First-principles data

crystal & space group & system & method & remark & result \\
\hline
F-43m InAs with [C_As] = 1.1×10²¹ cm⁻³ (6.25% of As sites) & - & neutral dopant repeated periodically, cell clamped at the dopant-free r2SCAN+rVV10 lattice, SO coupling ignored & TASK on r2SCAN geometries & not checked against measurements & hole Fermi energy (E$_v$ − E$_F$) with the acceptors replaced by host atoms and their holes compensated by jellium 0.290 eV \\
SiO$_2$ (amorphous, ordinary density, from bond switching) & - & reaction Si-O + H2O → Si-OH + H-O of one molecule with one Si-O bond, one site chosen for a low-lying TS, d(Si–O) = 1.62 Å, ∠Si–O–Si = 122°, 4 O on the attacked Si, 2 Si on the leaving O & PBE0-D3(BJ) on r2SCAN+rVV10 geometries & the same calculation in r2SCAN+rVV10 missed its lab check on reaction energies; the glass is a bond-switching model; the attacked bond doesn't fully break & Δ$_r$E relative to the infinitely separated molecule and glass, negative if exoergic 0.03 eV \\
clean Ru(0001) surface & - & dicarbonyl(methylcyclopentadienyl)(nitrosyl)molybdenum adsorbed, lateral cell area: 1.01 nm² & RPBE//r2SCAN+rVV10 & not checked against measurements & adsorption energy for molecular (undissociated) adsorption, negative if favorable -1.59 eV \\
fluorinated m-HfO$_2$(-111) at a coverage of 18.3 F atoms nm⁻² & - & C atom (bonded to 3 H and C; one of 2 alike) of intact adsorbed iPrOH, at a coverage of 0.76/nm² & r2SCAN ΔSCF on r2SCAN+rVV10 geometries & its lab check passed, but had no case like this; the surface is metastable, as it has a lower form; a bond of the surface opens & C 1s core ionization energy (relative to the vacuum level of the surface with no adsorbate, calibrated using one experimental peak) 291.04 eV \\
gas-phase reaction AlCl2F → AlClF + Cl & - & - & r2SCAN-D4//PBE0-D3(BJ) & not checked against measurements & molar enthalpy of reaction at 298 K 475.8 kJ mol⁻¹ \\
diamond cubic elemental silicon & - & substitutional Br & G₀W₀@r2SCAN + r2SCAN relaxation energies & a charge may not be stable; not converged with the cell's size; not checked against measurements & ε(+1/+2) − E$_v$ 0.35 eV \\
the gas-phase dissociation GeH2(AsH3)⁺ → GeH2⁺ (as loosely held pieces) + AsH3 & - & - & ωB97M-V//ωB97X-D3(BJ) & not checked against measurements & dissociation energy D_0 1.69 eV \\
breaking of the germanium–germanium bond in GeH(SiH$_3$)$_2$-GeH$_3$ (a molecular model of SiGe) by reaction with liquid water & - & in neat water with 3 additional explicit waters, direct route without adduct formation & ωB97M-V/SMD//B3LYP-D4 & this method missed its lab check; in ωB97M-V/SMD it lies below a neighboring minimum, so is no barrier from that side & free energy of the hydrogen-transfer transition state TS2 with respect to the isolated reactants at 25 °C 160.5 kJ mol⁻¹ \\
α-gallium sesquioxide & - & substitutional Y impurity at the Ga site & DD-RSH-CAM & the carriers may be the host's own; a charge may not be stable; the host's gap may be too wide & ε(+1/+2) − E$_v$ 1.07 eV; E$_c$ − ε(+1/+2) 4.83 eV \\
Al(Me-amd) adsorbed on Al-terminated θ-CuAl2(001) precovered with 8.2 N per nm² & - & 1.46 nm² cell, Me-amd: N,N'-dimethylacetamidinate & optB88-vdW//rev-vdW-DF2 & the same calculation in rev-vdW-DF2 missed its lab check on clean surfaces; the surface itself rearranges; the search may have missed a lower arrangement of the layer; may include a further rebuilding of the surface & reaction energy to form it from solid aluminum and gaseous CH$_4$, NH$_3$ and H$_2$ 2.34 eV \\
the reaction Mo(HN(CH3)2)N* → MoN* + HN(CH3)2* on Mo/N-terminated β-Mo2N(001) & - & - & r2SCAN+rVV10//rev-vdW-DF2 & this method puts whole depositions too far uphill; the program warned about an electronic state & reaction energy E$_{rxn}$, non-interacting separate adsorbates 0.39 eV \\
exchange reaction NbCl$_5$(g) + SiH$_2$Cl$_2$(g) → NbHCl$_4$(g) + SiHCl$_3$(g) & - & - & transition-state theory with Eckart tunneling on PW6B95-D3(BJ)//ωB97X-D3(BJ) & not checked against measurements & decadic logarithm of the reaction rate constant in cm³ per molecule per second at 100 °C in the high-pressure limit -23.2; decadic logarithm of the reaction rate constant in cm³ per molecule per second at 200 °C in the high-pressure limit -21.5; decadic logarithm of the reaction rate constant in cm³ per molecule per second at 300 °C in the high-pressure limit -20.3; decadic logarithm of the reaction rate constant in cm³ per molecule per second at 400 °C in the high-pressure limit -19.5 \\
gas-phase MoCl(NH$_2$) fragmenting into Mo(NH$_2$) and atomic chlorine & - & - & B2GP-PLYP-D3(BJ)//ωB97X-D3(BJ) & not checked against measurements; a structure keeps a stray imaginary mode & D_0 4.50 eV \\
the gas-phase reaction SEt2 → SEt + Et & - & - & a collision-limit estimate on ωB97M-V//PBE0-D3(BJ) & not checked against measurements & log10(k∞,max/s⁻¹) at 200 °C -13.2; log10(k∞,max/s⁻¹) at 300 °C -7.3; log10(k∞,max/s⁻¹) at 400 °C -3.2 \\
the gas-phase reaction RuO4 + SiF(OSiH3)3 → RuO3(OSi(OSiH3)3)F & - & second reactant: a molecular model of a fluoride; surface modeled: silica & transition-state theory with Eckart tunneling on PW6B95-D3(BJ)//ωB97X-D3(BJ) & not checked against measurements; a lower saddle may exist & decadic logarithm of the reaction rate constant in cm³ per molecule per second at 100 °C in the high-pressure limit -34.5; decadic logarithm of the reaction rate constant in cm³ per molecule per second at 200 °C in the high-pressure limit -30.3; decadic logarithm of the reaction rate constant in cm³ per molecule per second at 300 °C in the high-pressure limit -27.5; decadic logarithm of the reaction rate constant in cm³ per molecule per second at 400 °C in the high-pressure limit -25.6 \\
adsorbed NH on the Ni-terminated (100) surface of δ-Ni$_2$Si (axis setting b < a < c) & - & simulation cell of 1.05 nm² in the surface plane & optB88-vdW//rev-vdW-DF2 & not checked against measurements & mean energy of formation per adsorbate from NH$_3$(g) and H$_2$(g) at 1.0 per nm² 0.05 eV; mean energy of formation per adsorbate from NH$_3$(g) and H$_2$(g) at 3.8 per nm² 0.14 eV; mean energy of formation per adsorbate from NH$_3$(g) and H$_2$(g) at 5.7 per nm² 0.18 eV; mean energy of formation per adsorbate from NH$_3$(g) and H$_2$(g) at 7.6 per nm² 0.23 eV \\
the gas-phase dissociative ionization e⁻ + ReO2Br → ReOBr + O⁺ + 2 e⁻ & - & - & ωB97M-V//ωB97X-D3(BJ) & not checked against measurements & 0 K thermochemical limit for the reaction 20.40 eV \\
gaseous WO(NH2)⁻ & - & triplet, anion of: amidooxotungsten & ωB97X-D3(BJ) & a ground state's spin is unsure & ZPE 0.704 eV; lowest normal-mode frequency (harmonic) 145 1/cm; maximum harmonic wavenumber ν̃_max 3670 1/cm \\
gaseous MoO(acac)⁺ & - & triplet, cation of: (acetylacetonato)oxomolybdenum & ωB97X-D3(BJ) & - & min. Mo-O distance (centre to ligand) 1.634 Å; longest Mo–O distance from the central atom to a ligand 1.965 Å; smallest oxygen–molybdenum–oxygen angle 89 °; maximum O-Mo-O angle 130 ° \\
rhombohedral dibismuth tritelluride & R-3m, no. 166 & substitutional C impurity at the Bi site & r2SCAN+rVV10 with HSE06 band edges & spin-orbit coupling matters here, and is left out; this method missed its lab check & ε(-1/0) − E$_v$ 0.67 eV; E$_c$ − ε(-1/0) 0.18 eV \\
Si0.5Ge0.5(100), with OH on each dimer's Si and H on its Ge, on alternate sides of the row & - & band of the bend of GeH bonded to three Si (mixed with the bend of GeH bonded to two Ge and Si; 2 modes per cell), lateral cell size 1.2 nm² & r2SCAN+rVV10 & one random arrangement of the alloy & minimum harmonic wavenumber among the band's modes 549 1/cm; highest harmonic frequency in the band 574 1/cm \\
yttrium aluminum garnet (Y$_3$Al$_5$O$_{12}$) & - & substitutional As impurity at the Y site & DD-RSH-CAM & a further charge may be stable & maximum stable charge state, q$_{max}$ 2 e; lowest stable charge state q 0.00 e \\
gas-phase dissociative ionization e⁻ + PdMe2 → PdMe + CH3⁺ + 2 e⁻ & - & - & ωB97M-V//ωB97X-D3(BJ) & not checked against measurements & 0 K thermochemical limit for the reaction 11.75 eV \\
ZnCl$_2$ (bulk) & Pna21 & etch reaction ZnCl2(s) + 2 CH3CN(g) → ZnCl2(CH3CN)2(g) & RPBE//r2SCAN+rVV10 & only r2SCAN+rVV10 has a lab check's verdict & overall reaction energy per atom removed -0.12 eV \\
two-step thermal ALD of CoAl by exposure of Al/Co-terminated CoAl(110) to the [Co(acac)3] precursor and then the AlH(CH$_3$)$_2$ co-reactant & - & doses: 10 Pa for 2 s then 100 Pa for 10 s, with 5 s purges, acac: acetylacetonate & a mean-field microkinetic model on optB88-vdW//rev-vdW-DF2 (worse than guessing on published processes) & this model missed its lab check; the model has no sink for the precursor's carbon, so any that stays limits growth; no growth of CoAl, with solid C favoured; that may be false, as this functional puts deposition too far uphill; the co-reactant alone keeps depositing its own metal & net areal density of Al atoms added per cycle at 400 °C 0.66 atoms/nm²; net areal density of Co atoms added per cycle at 400 °C 0.00 atoms/nm² \\
low-density amorphous InGaZnO$_4$ (4.75 g/cm³) & - & O atom (bonded to 2 Ga and 1 Zn; to 1 In, 2 Ga and 1 Zn without the defect; 2.93 Å from the defect) at an O vacancy (charge 0; the missing O was bonded to 2 In and 1 Zn; nearest metals In at 2.1 Å, In at 2.2 Å, Zn at 2.5 Å, Zn at 2.8 Å and Zn at 3.6 Å) & HSE06 on r2SCAN geometries & such values missed their lab check; a learned potential made the glass & C_Q(¹⁷O) 4.49 MHz \\
BH* on Cu(111) & - & simulation cell of 0.9 nm² in the surface plane & rev-vdW-DF2 & - & mean energy of formation per adsorbate from BH$_3$(g) and H$_2$(g) at 1.1 per nm² -0.30 eV; mean energy of formation per adsorbate from BH$_3$(g) and H$_2$(g) at 6.7 per nm² -1.05 eV; mean energy of formation per adsorbate from BH$_3$(g) and H$_2$(g) at 11.1 per nm² -1.06 eV; mean energy of formation per adsorbate from BH$_3$(g) and H$_2$(g) at 15.5 per nm² -0.99 eV; mean energy of formation per adsorbate from BH$_3$(g) and H$_2$(g) at 18.9 per nm² -0.95 eV \\
reactant complex of the gas-phase oxidative addition CoCp(CO) + CH3CH2I → Co(C2H5)CpI(CO) & - & spin triplet & ωB97X-D3(BJ) & - & C–I distance (bond broken in the reaction) 2.13 Å; MBO(C–I) for the bond broken during the reaction 1.02; d(Co–C) for the bond formed by the reaction 3.75 Å; MBO of the Co–C bond that forms in the reaction 0.00; d(Co–I) for the bond formed by the reaction 2.71 Å; MBO of the Co–I bond that forms in the reaction 0.37 \\
molybdenum (Mo) & Im-3m, no. 229 & vacancy-assisted diffusion of substitutional Pd on Mo sites, path: the lowest for long-range travel & DFT (r2SCAN) & - & migration barrier 1.44 eV \\
titanium(III) nitride (TiN) & Fm-3m, no. 225 & substitutional Au impurity at the Ti site & DFT (r2SCAN) & - & partial charge on gold from Bader analysis 0.36 e; atomic magnetic moment of gold 0.0 μ_B; relaxation volume 7.8 Å^3; shortest Au-N interatomic distance 2.21 Å; shortest Au-Ti interatomic distance 2.86 Å \\
Nd-doped monoclinic ZrO$_2$ (P21/c) with Nd on 12.5% of cation sites and charge-compensating vacancies on 3.12% of O sites & - & zero stress, one Zr$_{28}$Nd$_4$O$_{62}$ special quasirandom structure (SQS) & DFT (PBEsol) & not checked against measurements & tr(ε$_∞$)/3 5.17 \\
first transition state in the aqueous cleavage of the Ta-N bond of TaO(OH)2-NHTaO(OH)2 (a cluster model of the oxidised surface of a nitride of Ta) by HF with H3O⁺ & - & 3 further explicit waters, etchant at 1 mol/L, its parts already together, a path on which the metal first binds the new group; at this point: Ta-F forms and H transfer & B3LYP-D4/C-PCM & - & distance between the central Ta and the leaving N 2.230 Å; abs(ν$_{imag}$) 108 1/cm; length of the forming Ta–F bond 3.104 Å; bond angle between the attacking and departing groups 94 ° \\